Compound & Theory & Remark & Result \\
\hline
orthorhombic RbO (011) on monoclinic Al$_{2}$O$_{3}$ (100) & r2SCAN+rVV10 with HSE06 band edges & - & hole barrier from RbO into Al$_{2}$O$_{3}$ 4.45 eV; electron barrier from Al$_{2}$O$_{3}$ into RbO 1.31 eV \\
P63/mmc Co(0001) on P63mc InN(0001)A & r2SCAN+rVV10 & this method failed a lab check: work of separation & W$_{sep}$ 3.06 J/m² \\
cubic LiH (100) on TiO$_{2}$ (100) [P4$_{2}$/mnm] & r2SCAN+rVV10 with HSE06 band edges & - & hole barrier from LiH into TiO$_{2}$ 1.46 eV; electron barrier from TiO$_{2}$ into LiH 2.05 eV \\
ZrNCl on HfNBr & r2SCAN+rVV10 with HSE06 band edges & this method failed a lab check: barrier for holes & hole barrier from HfNBr into ZrNCl 0.424 eV \\